Computed values

Task: estimate the DFT-PBE result for ordered Ta1.5Nb1.5Pb (space group R32, no. 155).
Answer: average DOS within approximately ±0.2 eV of the Fermi level 1.127 states/eV per atom

Q: What does rev-vdW-DF2 give for InGa2P3 (space group I-4m2)?
A: The m_e* is 0.07 m_e.

Q: What does DFT-PBEsol give for CrMoC2 (space group Pmm2, no. 25)?
A: The volumetric mass density is 7.790 g/cm^3, the nearest-neighbor distance averaged over all atoms is 2.080 Å, the lattice parameter a is 2.721 Å, the b is 2.799 Å, the unit cell dimension c is 4.814 Å and the mean distance d_avg of the 6 nearest atoms from the Cr site is 2.073 Å.

Task: estimate the optB88-vdW result for LaLuAl2O6 (space group R3, no. 146) (+1% biaxial (0001) strain at constant perpendicular cell length) (remark: doubtful).
Answer: m_h* (harmonic average over directions) 1.006 m_e

Q: What does DFT-PBEsol give for ordered Ge0.25Si0.75 (space group Cm, no. 8) (-1.5% uniaxial deformation along [100])?
A: The energy difference ΔE with respect to the unstrained lattice is 2.159 meV/atom and the uniaxial tensile stress (negative in compression) is -2.234 GPa.

Q: What does DFT-HSE06 give for Mo2SSe2Te (space group P3m1)?
A: The theoretical E_g (direct) is 1.953 eV.

Q: What does DFT-HSE06 give for CrTi4NbN6 (space group P-3m1, no. 164) (+1% uniaxial deformation along [0001])?
A: The highest spin magnetic moment among all atomic sites is 2.645 μ_B.

Q: What does DFT-PBEsol give for AgBiTa2O7 (space group P4/mmm)?
A: The cell volume per atom is 14.4 Å³ per atom.

Q: What does DFT-PBE give for Ti3GeO8 (space group Cmmm) (+2.4% biaxial strain in the (010) plane, other dimensions held)?
A: The m_e* is 0.87 m_e.

Q: What does HSE06@PBE give for GaB3N3P (space group Pmm2) (at 2 GPa)?
A: The theoretical band gap is 2.51 eV.

Task: estimate the PET-OMAD-S (machine-learned potential) result for GaAl3O6 (space group R3) (+4.5% uniaxial strain along [0001]).
Answer: cell volume per atom 9.1 Å³ per atom

Task: estimate the DFT-PBE result for Ge3Si3N8 (space group Cc) (+2% biaxial strain in the (010) plane).
Answer: first-shell Ge bond distance (max.) 1.901 Å and out-of-plane strain normal to (010) -1.354 %

Task: estimate the DFT-PBEsol result for ordered CuIn0.5Al0.5O2 (space group C2/m, no. 12) (+1% (001) biaxial strain).
Answer: lattice parameter a 11.61 Å, b 3.084 Å, unit cell dimension c 5.389 Å, volumetric mass density 5.806 g/cm^3, nearest-neighbor distance averaged over all atoms 1.893 Å and shortest bond length from In to its first coordination sphere 2.153 Å

Task: estimate the MACE-MPA-0 (machine-learned potential) result for MAX-phase Nb2CGe.
Answer: cell volume per atom 14.4 Å³ per atom

Task: estimate the DFT-PBEsol result for ordered CuGa0.5Al0.5O2 (space group P-3m1, no. 164) (+1% (0001) biaxial strain).
Answer: lattice parameter a 2.941 Å, unit cell dimension c 11.32 Å, volumetric mass density 5.635 g/cm^3, nearest-neighbor distance averaged over all atoms 1.877 Å, shortest bond length from Al to its first coordination sphere 1.941 Å and first-shell Al bond distance (max.) 1.941 Å

Q: What does DFT-PBE give for Ni3Cd2Ga (space group P4/mmm, no. 123)?
A: The lowest Γ-point phonon frequency excluding acoustic modes (imaginary reported as negative) is 82.92 cm⁻¹.